Computed values

Formula & Symmetry & Method & Result \\
\hline
W$_{11}$O$_4$N$_{16}$ & Cm & HSE06 hybrid DFT & calculated least direct gap 0.93 eV; density 12.06 g/cm³; energy above competing phases 60 meV/atom \\
Ra$_2$BiAlO$_6$ (radium bismuth aluminum oxide) & Fm-3m & HSE06 hybrid DFT & calculated least direct gap 0.74 eV \\
Be$_2$B$_2$O$_5$ & C2 & HSE06 hybrid DFT & calculated least direct gap 8.24 eV \\
KBiMgIrO$_6$ & R3 & HSE06 hybrid DFT & calculated least direct gap 1.69 eV; density 7.33 g/cm³; energy above competing phases 49 meV/atom \\
Cu2NiO3 & Cmmm & r2SCAN+U & calculated least direct gap 1.13 eV \\
Ag4ZnS3 & Pm & r2SCAN+rVV10 & calculated least direct gap 1.03 eV \\
NaCrTe$_2$ (sodium chromium telluride) & P6$_3$mc & HSE06 hybrid DFT & calculated least direct gap 1.26 eV \\
Hf$_2$N$_2$S & P-3m1 & HSE06 hybrid DFT & calculated least direct gap 2.98 eV; density 9.74 g/cm³; energy above competing phases 17 meV/atom \\
MnZrO3 & R3c & r2SCAN+U & calculated least direct gap 3.65 eV \\
YSc3O6 & P21/m & HSE06 hybrid DFT & calculated least direct gap 4.27 eV \\
K$_2$TiSe$_3$ (potassium titanium selenide) & Cmc2$_1$ & r2SCANh & calculated least direct gap 1.73 eV; calculated band gap with spin-orbit coupling 1.71 eV; density 3.33 g/cm³; energy above competing phases -18 meV/atom \\
Sc2SnO5 & P21/c & r2SCAN meta-GGA & calculated least direct gap 4.49 eV \\
Zn$_2$S$_3$ (zinc sulfide) & P2$_1$ & r2SCAN+rVV10 & calculated least direct gap 1.53 eV \\
MgSi2P2S2 & Fdd2 & HSE06 hybrid DFT & calculated least direct gap 2.94 eV \\
Rb$_2$SrBeH$_6$ (rubidium strontium beryllium hydride) & P-1 & r2SCAN meta-GGA & calculated least direct gap 3.47 eV \\
Ca2SnPF3 & P63mc & r2SCAN meta-GGA & calculated least direct gap 2.00 eV \\